{"compound": "isolated Al adatom on Cu(111) under 1.5% biaxial compressive strain", "method": "RPBE", "remark": "the same calculation in r2SCAN+rVV10 missed its lab check on metal adatoms", "energy of adsorption from the free atom (negative for stable adsorption) [eV]": -2.579}
{"compound": "an O vacancy near the interface of amorphous La2O3 on amorphous HfO2", "system": "5.7 Å into the amorphous La2O3 from interface 1, at a site bonded to 4 La", "method": "HSE", "remark": "one site in one model", "net spin moment of the cell at charge +1 [Bohr magnetons]": 1, "d(La–La), shortest across the vacancy in the +1 charge state [Å]": 3.72, "Hirshfeld spin on the main spin-bearing atom, La, q = +1 [Bohr magnetons]": 0.26}
{"compound": "4H-SiC", "space_group": "P63mc", "system": "Mg on Si's site next to Si on C's site, 4H polytype, charge +3, spin 1/2, on the quasi-cubic site of C and the quasi-cubic site of Si, about Cs symmetry, nucleus: Si with 4 C at 1.88 to 1.93 Å, 2.93 Å from the atom with the most spin", "method": "r2SCAN on HSE06 geometries", "remark": "the isotropic part lacks core polarization", "isotropic hyperfine constant a(²⁹Si) [MHz]": -21.9, "axial spin-dipolar term b of the ²⁹Si A-tensor (A∥ = a_iso + 2b) [MHz]": -1.87}
{"compound": "CaF2", "space_group": "Fm-3m", "system": "Au_Ca", "method": "DD-RSH-CAM", "remark": "this method missed its lab check on levels", "photoluminescence linewidth at 300 K for recombination of a valence-band hole with the defect in charge state -1 [eV]": 0.91}
{"compound": "NiAl", "space_group": "Pm-3m", "system": "Sc migration by the vacancy mechanism, on Ni's site, paired with a vacancy of Ni", "method": "r²SCAN", "remark": "not checked against measurements; an upper bound; activation energies built on it missed their lab check", "migration barrier in all three dimensions [eV]": 2.86, "E_saddle,max (solute hops) − E_min (solute–vacancy pair) [eV]": 1.05}
{"compound": "non-crystalline In-Ga oxide of metal composition In:Ga = 1:1", "system": "O atom (neighbours In at 2.06 Å (which has 5 O), In at 2.06 Å (5 O), In at 2.11 Å (6 O); 2.77 Å from the defect) at an O vacancy (charge 0; the missing O was bonded to 3 In and 1 Ga; nearest metals Ga at 1.5 Å, In at 2.0 Å, In at 2.4 Å, In at 2.5 Å and Ga at 3.5 Å)", "method": "r²SCAN", "remark": "such values missed their lab check; a learned potential made the glass", "¹⁷O quadrupole coupling C_Q (eQV_zz/h) [MHz]": 5.92, "electric field gradient asymmetry parameter": 0.29}
{"compound": "Si3N4 on polar Al0.25Ga0.75N surfaces", "system": "N atom (bonded to 2 H at 1.01 to 1.04 Å and 2 Si at 1.77 to 1.93 Å; 4.1 Å from the defect's centre; 1.4 Å into the amorphous Si3N4 from the interface at the N face (000-1) of Al0.25Ga0.75N) at an N vacancy (charge +3; 3.7 Å into the amorphous Si3N4 from the interface at the N face (000-1) of Al0.25Ga0.75N) in a stack", "method": "HSE", "remark": "one small model of the interface; includes a wider rearrangement of the stack; atoms move off their sites; a bond of the stack has broken", "ground-state N partial charge from intrinsic atomic orbitals [e]": -0.85}
{"compound": "amorphous In-Zn oxide (In:Zn = 1:1)", "system": "In atom (bonded to 5 O; 3.91 Å from the defect) at an O vacancy with one H 2.0 Å away (charge -1; as H on metal; the missing O was bonded to 1 In and 3 Zn; the metals nearest to the vacant site are In at 1.6 Å, Zn at 1.9 Å, Zn at 2.1 Å, Zn at 2.6 Å and Zn at 3.3 Å)", "method": "LAK on r2SCAN geometries", "remark": "such values missed their lab check, which had only other elements; a learned potential made the glass; it may ionize in a larger cell; metals trap two of the electrons, and in HSE06 such forms are almost never as stable as charge +1", "C_Q(¹¹⁵In) [MHz]": -240}
{"compound": "the aqueous oxidation of the Si-Si bond of Si(OH)3-SiH2CH3 (a cluster model of carbon-doped silicon) by H2O2", "system": "3 further explicit waters, etchant at 1 mol/L, multistep oxidation", "method": "r2SCAN-D4/SMD//B3LYP-D4", "remark": "this method missed its lab check", "free energy of the pre-reaction complex with respect to the isolated reactants at 25 °C [kJ/mol]": 15.3, "ΔG_TS1 vs. isolated reactants (Si–O bond making plus 3 H transfers, T = 25 °C) [kJ/mol]": 66.6, "Gibbs free energy change for forming the intermediate adduct from the separated reactants at 25 °C [kJ/mol]": 51.4, "Gibbs free energy of TS2 (Si–O formation, Si–Si and O–O cleavage, H transfer) relative to the separated reactants at 25 °C [kJ/mol]": 55.5, "G(product complex) − G(separated reactants) at 25 °C [kJ/mol]": -545.4}
{"compound": "non-crystalline Ga-Zn oxide of metal composition Ga:Zn = 2:1", "system": "O atom (bonded to 2 Ga and 2 Zn; 3.64 Å from the defect) at an O vacancy (charge 0; the missing O was bonded to 2 Ga and 1 Zn; nearest metals Zn at 1.6 Å, Ga at 1.7 Å, Ga at 2.4 Å, Ga at 3.1 Å and Ga at 3.2 Å)", "method": "HSE06 on r2SCAN geometries", "remark": "such values missed their lab check; a learned potential made the glass", "¹⁷O quadrupole coupling C_Q (eQV_zz/h) [MHz]": 1.84}
{"compound": "rutile SnO2", "space_group": "P42/mnm", "system": "Pd_Sn, spin state with total moment 0 μB for defect charge 0 and 1 μB for defect charge -1", "method": "DD-r2SCAN", "remark": "such values missed their lab check", "E_opt (vertical), electron photoionization to the conduction band from charge -1 [eV]": 1.95, "vertical emission energy for radiative capture of a hole by the defect in charge state -1 [eV]": 2.04}
{"compound": "MgO", "space_group": "Fm-3m", "system": "B on Mg's site next to F on O's site, charge +2, atom: O with 1 B at 1.41 Å and 4 Mg at 2.19 to 2.24 Å, 1.4 Å from the defect", "method": "r2SCAN ΔSCF", "remark": "such values missed their lab check", "ΔEB(O 1s) relative to the perfect crystal [eV]": 2.78, "initial-state O 1s binding-energy shift with respect to the pristine crystal [eV]": 2.62, "final-state relaxation contribution to the O 1s BE shift from the perfect-lattice value [eV]": 0.16}
{"compound": "(In, P) co-doped rutile TiO2 with 1 In and 1 P on Ti sites in 16 formula units", "system": "stress-free Cm structure, most stable atomic arrangement found, ideal rutile cell setting (a ≤ b)", "method": "LDA", "remark": "not checked against measurements", "lattice constant a [Å]": 4.555, "cell length b [Å]": 4.555, "unit-cell dimension c [Å]": 2.923, "formula-unit volume [Å3]": 30.32, "largest absolute difference between a cell angle and 90° [°]": 0.7}
{"compound": "initially clean Al(111) surface with H at a coverage of 14.5 × 10¹⁴ cm⁻²", "system": "recoil ejection of AlH from the surface, whole AlH group kicked along the outward surface normal, 3 Al–H bonds to the surface, group's Al atom 1.58 Å below the topmost atom, 0.83 nm² cell, 0 K", "method": "PBEsol on r2SCAN geometries", "remark": "the same calculation in r2SCAN missed its lab check on differences between elements' cohesive energies", "energy required to fully detach neutral AlH without re-optimisation of either fragment [eV]": 4.69}
{"compound": "TiO2", "space_group": "P42/mnm", "system": "cleavage on the (101) plane, rutile-type structure, cut between atomic planes 0.97 Å apart, with O outermost on both sides", "method": "r2SCAN+rVV10 on r2SCAN geometries", "remark": "not checked against measurements; may depend on the slab's thickness", "work of cleavage into two relaxed (1×1) surfaces [J/m^2]": 2.97}
{"compound": "Cu3Al", "space_group": "Pmmn", "system": "freestanding [010]-oriented nanowire, 0.49 nm in diameter,, repeat unit Al2Cu6 (8 atoms), axes chosen so that a is shorter than b", "method": "RPBE on rescaled r2SCAN geometries", "remark": "run without spin, though it may be magnetic", "DOS at EF [states/(eV atom)]": 0.600}
{"compound": "monoclinic ZrO2", "space_group": "P21/c", "system": "Cl on O's site next to Hf on Zr's site, charge 0, spin 1/2, on the O site with 3 Zr at a mean 2.09 Å, about C1 symmetry, nucleus: Zr with 7 O at 2.03 to 2.32 Å, 4.02 Å from the atom with the most spin", "method": "r2SCAN on HSE06 geometries", "remark": "not checked against measurements", "⁹¹Zr quadrupole coupling constant CQ [MHz]": -26.8}
{"compound": "pristine Ir(111) slab", "system": "band of the symmetric C-H stretch of CH3 bonded to Pt (2 modes per cell) at the reacting site after the step Pt(MeCp)Me3 → Pt(MeCp)Me2* + Me*, cell covering 1.0 square nanometres", "method": "GGA-PBEsol", "remark": "such values missed their lab check in r2SCAN+rVV10; other bonds also changed, which the equation doesn't show; the product may have lower forms", "intensity-weighted harmonic frequency ΣI_iω_i/ΣI_i [cm⁻¹]": 2928}
{"compound": "insertion reaction TaCl5 + GeH2 → Ta(GeH2Cl)Cl4 in the gas phase", "method": "ωB97X-D3(BJ)", "remark": "the bond is only partly broken in the product", "Hirshfeld (stockholder) charge of tantalum in the product [e]": 0.46, "Hirshfeld (stockholder) charge of germanium in the product [e]": 0.21}
{"compound": "an SnS-type monolayer of PbGeSSe (Ge and Se above, Pb and S below)", "system": "uniform polarization reversal at fixed lattice, s is the path length over all atoms", "method": "r2SCAN+rVV10", "remark": "not checked against measurements", "ΔE(s = 0 → 0.09 Å) [meV per 4-atom cell]": 9.2, "ΔE(s = 0 → 0.17 Å) [meV per 4-atom cell]": 27.5, "ΔE(s = 0 → 0.28 Å) [meV per 4-atom cell]": 57.9, "ΔE(s = 0 → 0.37 Å) [meV per 4-atom cell]": 77.2, "ΔE(s = 0 → 0.47 Å) [meV per 4-atom cell]": 86.1, "ΔE(s = 0 → 0.61 Å) [meV per 4-atom cell]": 70.8}
{"compound": "otherwise clean Si(111)-2×2 with adatoms", "system": "band of the Si-H stretch of SiH bonded to four Si (one mode per cell) at the reacting site before the step H* + H* → H2(g) (at an adatom and the nearest rest atom (Si-H and Ge-H)), 1.5 nm² cell", "method": "GGA-PBEsol", "average length of the stretching bonds [Å]": 1.513}
{"compound": "cleavage of Al(C2H5)2Cl* into Al(C2H5)2* and Cl* on Al/Cu-terminated η2-CuAl(001) (setting with b shortest and a longest)", "method": "optB88-vdW//rev-vdW-DF2", "remark": "the same calculation in rev-vdW-DF2 missed its lab check", "activation energy from the adsorbed reactant [eV]": 0.62, "saddle-point energy with respect to the gaseous reactant [eV]": -1.24}
{"compound": "a-GeSe2", "system": "one CO molecule, one amorphous cell, at the diffusion path's bottleneck, nearest atom 1.98 Å from its center in the gas-free matrix, minimum penetrant–matrix distance O–Se 2.93 Å", "method": "r2SCAN+rVV10", "remark": "not checked against measurements; a learned potential made the glass", "activation energy for permeation, from the gas phase to the top of the easiest path through the glass [eV]": 0.55, "migration energy Em (deepest site to the peak of the lowest-barrier path across the glass) [eV]": 0.76, "ZPE correction to the permeation barrier [eV]": 0.03}
{"compound": "amorphous Al2O3 film on amorphous InGaZnO4", "system": "O atom (bonded to 1 Al at 1.81 Å and 2 Ga at 1.88 to 1.94 Å; 4.5 Å from the defect's centre; 0.1 Å into the amorphous Al2O3 from the interface) at an O vacancy (charge +2; 0.2 Å into the amorphous InGaZnO4 from the interface) in a stack", "method": "r2SCAN ΔSCF on HSE06 geometries", "remark": "atoms' shifts narrowly missed their lab check; one small model of the interface; includes a wider rearrangement of the stack; not converged with the cell's size", "O 1s core-electron binding energy shift (ΔCEBE), zeroed at the interior average of the amorphous Al2O3 film without the defect [eV]": 0.65}
{"compound": "Si2N2O", "system": "Si PKA, sinoite structure, c < b < a, PKA bonded to 3 N and 1 O, 200-atom cell, 0 K, recoil along [-1 -0.34 0.94], 36° from the nearest bond direction, impact parameter 0.9 Å to the N atom 3.8 Å ahead", "method": "r2SCAN molecular dynamics", "peak kinetic energy of the most energetic secondary recoil for a primary recoil of 35.7 eV [eV]": 7.2}
{"compound": "Ta2N", "space_group": "P-31m", "system": "P bound to the Ta vacancy, 5 Ta and 1 N around the P atom, N of the host moved out of lattice position", "method": "r²SCAN", "P vibrational energy ħω (lowest of three modes, frozen host lattice) [meV]": 30, "P LVM energy (middle of 3 modes, fixed host) [meV]": 54, "highest vibrational mode energy ħω of P (host atoms fixed) [meV]": 59}
{"compound": "a-InGaZnO (In:Ga:Zn = 3:1:1)", "system": "O atom (bonded to 1 In and 2 Zn; 2.65 Å from the defect) at an O vacancy holding one H (charge -1; as H on metal; the missing O was bonded to 3 In and 1 Zn; nearest metals In at 2.0 Å, Zn at 2.2 Å, In at 2.3 Å, In at 2.3 Å and Ga at 3.0 Å)", "method": "r²SCAN", "remark": "such values missed their lab check; a learned potential made the glass; it may ionize in a larger cell; metals trap two of the electrons, and in HSE06 such forms are almost never as stable as charge +1; includes a lasting rearrangement of the glass", "¹⁷O quadrupole coupling C_Q (eQV_zz/h) [MHz]": 4.12, "electric field gradient asymmetry parameter": 0.84}
{"compound": "a-Ta36Si24C40", "system": "prepared by the melt-quenching technique", "method": "LDA on PBEsol geometries", "remark": "some light atoms bonded to each other; a learned potential made the glass", "density of states at the Fermi energy N(EF) [states/(eV atom)]": 0.33}
{"compound": "Cu2O(111) (clean surface)", "system": "surface O atom (bonded to Cu, and to C and Zn of the adsorbate; 1.1 Å above the adsorbate-free surface's top heavy atom) beside reacted ZnEt2 (split into C2H5Zn (on Cu and O) and C2H5O (with O from the slab, with no bond to the surface)), adsorbate coverage of 0.81 per nm²", "method": "PBEsol ΔSCF on r2SCAN+rVV10 geometries", "remark": "its lab check passed, but had no case like this; another termination may be more stable; the surface is metastable, as it has a lower form; includes a rearrangement of the slab; other products may be lower", "O 1s core ionization energy (relative to the vacuum level of the surface with no adsorbate, calibrated using one experimental peak) [eV]": 536.79, "O 1s binding energy shift relative to the substrate peak [eV]": 0.78}
{"compound": "trimethylsilylated amorphous SiO2 (2.1 OSi(CH3)3 nm⁻², 2.1 OH nm⁻²)", "system": "etch step (*O)3Si(OH) + HCl(g) → (*O)3SiCl + H2O(g) (HCl replacing OH), at the Si atom initially coordinated to four O atoms at 1.60, 1.61, 1.62 and 1.65 Å, breaking the 1.62 Å bond, 1.45 nm² supercell", "method": "HSE06-D3(BJ)//r2SCAN+rVV10", "remark": "one patch of a glass that a learned potential made; one site of one small amorphous model", "theoretical E_gap (thin slab, incl. surface states, before reaction) [eV]": 6.50, "vacuum-referenced highest occupied eigenvalue of the slab prior to the step [eV]": -7.68, "slab conduction band minimum (CBM) including surface states, relative to vacuum, before reaction [eV]": -1.18, "theoretical thin-slab E_gap incl. surface states after reaction and desorption of any volatile product [eV]": 6.55, "E_HOMO of the reacted slab (E_vac = 0, any gas product removed) [eV]": -7.65, "lowest unoccupied orbital energy ε_LUMO of the slab relative to E_vac (post-step, any volatile product removed) [eV]": -1.10}
{"compound": "elementary step SiH2Cl2* → SiH2Cl* + Cl* on RuSi(110) (CsCl structure, Ru/Si termination) precovered with 7.2 Cl nm⁻²", "system": "0.97 nm² of surface per periodic cell", "method": "harmonic transition-state theory on r2SCAN+rVV10//rev-vdW-DF2", "remark": "the same calculation in rev-vdW-DF2 missed its lab check on clean surfaces' barriers; the saddle has no imaginary mode on a rigid slab; the surface itself rearranges; the layer rearranges into a higher form than its reference, and a lower one may exist; the saddle is mainly another motion than the bond's breaking", "log₁₀(k_−1/s⁻¹), reverse step, per site with θ = 1 for each reacting adsorbate, T = 300 °C": 6.5, "base-10 logarithm of the reaction probability per incident gas molecule at 300 °C, if not blocked by the layer": -7.4}
{"compound": "(110) surface of GaP, otherwise clean", "system": "reaction Ga(C2H5)2* → GaC2H5* + H* + C2H4(g) (β-hydride elimination; the group's β H atom goes to a surface Ga atom that is three or more bonds from its site) at two bonded surface atoms (Ga-H and P-Ga(C2H5)2), calculated in a cell of 1.25 square nanometers", "method": "RPBE//r2SCAN+rVV10", "remark": "not checked against measurements", "energy of reaction including desorption of the gaseous product [eV]": 0.79, "ΔE to the adsorbed products (before desorption) [eV]": 0.74, "energy change on desorption of the product molecule (adsorbed → gas) [eV]": 0.05}